Calculated properties

With r²SCAN+rVV10, we obtain for a gain peak (mostly the Ge-H stretch of GeH bonded to three Si) in the infrared difference spectrum (after less before, reacting groups only, field normal to the surface, 20 cm-1 line width) of the step SiH4(g) → SiH3* + H* (at neighbouring atoms of two dimers in one row (bare Ge and bare Ge)) on clean Si(001)-(2×1) surface (2.4 nm² per periodic cell) (remark: the product may have lower forms) a harmonic frequency of 2059 cm⁻¹.